| formula | symmetry | case | functional | remark | result |
|---|---|---|---|---|---|
| Zr(NMe2)4 adsorbed on α-cristobalite SiO2(101) with 4.9 F per nm² | - | molecular adsorption, coverage 0.61 nm⁻² | r²SCAN+rVV10 | at best metastable, as a reacted form is lower in r2SCAN+rVV10 | surface preparation energy (distortion to the adsorption geometry) 3.40 eV; E_def(adsorbate) 1.07 eV; interaction energy between the deformed adsorbate and the deformed surface -5.40 eV; nonlocal dispersion contribution to the adsorption energy -0.71 eV |
| Si–C bond cleavage in the SiC or SiCO cluster model Si(OH)₃-CH₂SiH₃ by HF in aqueous solution | - | 6 additional explicit water molecules, 1 M etchant, associative pathway, not the lowest path found | LC-ωPBE-D3(BJ)/SMD//B3LYP-D4 | this method missed its lab check | overall free-energy barrier ΔG‡ (25 °C, largest climb from the reactants or any earlier minimum) 189.9 kJ/mol |
| an extra Ni atom in amorphous Ta3N5 | - | charge 0, mean over cells | HSE06 on r²SCAN geometries | not checked against measurements; a learned potential made the glass; charge or spin leaves the guest in some cells; an electronic state is unsure | barrier to diffuse 10 Å from its lowest-energy site 1.69 eV |
| OZn | P6₃mc, #186 | copper on the zinc sublattice at a threading edge dislocation with b = 1/3⟨11-20⟩, Burgers vector 1/3⟨11-20⟩, line along [0001], glide plane (1-100), core structure: 8 ring, one defect per 10.4 Å of line | r2SCAN | - | shortest interatomic distance to Cu at the core in charge state 0 1.83 angstrom; Löwdin Q(Cu), core site, charge state 0 1.06 e; Hirshfeld moment on the Cu atom at the dislocation core (q = 0) 0.56 Bohr magnetons; distance of the lowest-energy site from the dislocation core centre, charge state 0 0.7 angstrom; ΔV/V (Voronoi) of its most favorable site in the clean core (q = 0) 4.4 % |